crystal	system	theory	remark	result
the reaction AlH2(iPr-amd)* → AlH(iPr-amd)* + H* on Co(0001)	iPr-amd: N,N'-diisopropylacetamidinate	rev-vdW-DF2	-	TS Al···H distance (bond cleavage) 2.17 angstrom; absolute value of the transition-state imaginary frequency, frozen slab 389 1/cm; net adsorbate charge at the transition state from Bader analysis 0.52 e; change in forward activation energy on including zero-point energy -0.05 eV
reaction AlH(acac)* → Al(acac)* + H* on Rh(111)	acac: acetylacetonate	rev-vdW-DF2	-	TS Al···H distance (bond cleavage) 2.42 angstrom; absolute value of the transition-state imaginary frequency, frozen slab 423 1/cm; net adsorbate charge at the transition state from Bader analysis 1.13 e; change in forward activation energy on including zero-point energy -0.05 eV
AlH(CH$_{3}$)$_{2}$Br* + ScBr$_{2}$* → Al(CH$_{3}$)$_{2}$Br* + ScHBr$_{2}$* step on the (111) surface of Al$_{3}$Sc with mixed Al/Sc termination	-	rev-vdW-DF2	the saddle is only one stage's, and another may be higher; the barrier may be too low, as DFT didn't follow the whole path; DFT didn't follow the whole path	TS Al···H distance (bond cleavage) 2.02 angstrom; length of the forming H-Sc bond in the transition state 2.07 angstrom; absolute value of the transition-state imaginary frequency, frozen slab 294 1/cm; net adsorbate charge at the transition state from Bader analysis -0.78 e; change in forward activation energy on including zero-point energy -0.06 eV
AlHCl* → AlCl* + H* on Ir(111)	-	rev-vdW-DF2	-	TS Al···H distance (bond cleavage) 3.07 angstrom; absolute value of the transition-state imaginary frequency, frozen slab 229 1/cm; net adsorbate charge at the transition state from Bader analysis 1.17 e; change in forward activation energy on including zero-point energy -0.07 eV
the reaction AlH2(N(CH3)3)* → AlH(N(CH3)3)* + H* on Cu(111)	-	rev-vdW-DF2	-	TS Al···H distance (bond cleavage) 2.16 angstrom; absolute value of the transition-state imaginary frequency, frozen slab 361 1/cm; net adsorbate charge at the transition state from Bader analysis 0.71 e; change in forward activation energy on including zero-point energy -0.07 eV
elementary step AlH$_{3}$I(ads) + Cu(ads) → AlH$_{2}$I(ads) + CuH(ads) on θ-CuAl$_{2}$(001) with Al termination	-	rev-vdW-DF2	-	TS Al···H distance (bond cleavage) 1.98 angstrom; length of the forming H-Cu bond in the transition state 2.07 angstrom; absolute value of the transition-state imaginary frequency, frozen slab 105 1/cm; net adsorbate charge at the transition state from Bader analysis -1.86 e; change in forward activation energy on including zero-point energy -0.08 eV
the reaction AlH3(N(CH3)3)* → AlH2(N(CH3)3)* + H* on Al/Ni-terminated NiAl(110) precovered with 1.2 acac per nm²	1.64 nm² cell, acac: acetylacetonate	rev-vdW-DF2	-	TS Al···H distance (bond cleavage) 2.43 angstrom; absolute value of the transition-state imaginary frequency, frozen slab 372 1/cm; net adsorbate charge at the transition state from Bader analysis 0.38 e; change in forward activation energy on including zero-point energy -0.05 eV
AlHBr* → AlBr* + H* on Mo(110)	-	rev-vdW-DF2	-	TS Al···H distance (bond cleavage) 2.19 angstrom; absolute value of the transition-state imaginary frequency, frozen slab 460 1/cm; net adsorbate charge at the transition state from Bader analysis 0.00 e; change in forward activation energy on including zero-point energy -0.04 eV
AlH(CH$_{3}$)$_{2}$Cl* + Ti(CH$_{3}$)Cl$_{2}$* -> Al(CH$_{3}$)$_{2}$Cl* + TiH(CH$_{3}$)Cl$_{2}$* on γ-TiAl(110) with Al termination	-	rev-vdW-DF2	the saddle is only one stage's, and another may be higher; the barrier may be far too high, as the path may not begin at the reactant's lowest pose; the path may not begin at the reactant's pose; DFT didn't follow the whole path	TS Al···H distance (bond cleavage) 1.82 angstrom; length of the forming H-Ti bond in the transition state 2.61 angstrom; absolute value of the transition-state imaginary frequency, frozen slab 361 1/cm; net adsorbate charge at the transition state from Bader analysis -2.22 e; change in forward activation energy on including zero-point energy 0.02 eV
AlHCl* → AlCl* + H* on Al/Rh-terminated RhAl(110)	-	rev-vdW-DF2	-	TS Al···H distance (bond cleavage) 2.41 angstrom; absolute value of the transition-state imaginary frequency, frozen slab 266 1/cm; net adsorbate charge at the transition state from Bader analysis 0.82 e; change in forward activation energy on including zero-point energy -0.03 eV
AlH$_{3}$* → AlH$_{2}$* + H* on W(110)	-	rev-vdW-DF2	-	TS Al···H distance (bond cleavage) 1.93 angstrom; absolute value of the transition-state imaginary frequency, frozen slab 270 1/cm; net adsorbate charge at the transition state from Bader analysis -0.20 e; change in forward activation energy on including zero-point energy -0.04 eV
AlH$_{2}$(N(CH$_{3}$)$_{3}$)* → AlH(N(CH$_{3}$)$_{3}$)* + H* on Al/Ir-terminated IrAl(110)	-	rev-vdW-DF2	-	TS Al···H distance (bond cleavage) 3.03 angstrom; absolute value of the transition-state imaginary frequency, frozen slab 282 1/cm; net adsorbate charge at the transition state from Bader analysis 1.10 e; change in forward activation energy on including zero-point energy -0.06 eV
H abstraction from adsorbed AlH$_{2}$(N(CH$_{3}$)$_{2}$), giving AlH(N(CH$_{3}$)$_{2}$)* + H*, on Al-terminated Al$_{3}$Ta(110)	-	rev-vdW-DF2	-	TS Al···H distance (bond cleavage) 2.66 angstrom; absolute value of the transition-state imaginary frequency, frozen slab 378 1/cm; change in forward activation energy on including zero-point energy -0.09 eV
reaction AlH(N(CH3)2)2* → Al(N(CH3)2)2* + H* on Al/Co-terminated CoAl(110)	-	rev-vdW-DF2	-	TS Al···H distance (bond cleavage) 2.44 angstrom; absolute value of the transition-state imaginary frequency, frozen slab 500 1/cm; net adsorbate charge at the transition state from Bader analysis 0.00 e; change in forward activation energy on including zero-point energy -0.08 eV
AlH$_{3}$F* → AlH$_{2}$F* + H* on the Al-terminated Al$_{3}$Ti(110) surface	-	rev-vdW-DF2	-	TS Al···H distance (bond cleavage) 2.06 angstrom; absolute value of the transition-state imaginary frequency, frozen slab 131 1/cm; net adsorbate charge at the transition state from Bader analysis -1.70 e; change in forward activation energy on including zero-point energy -0.03 eV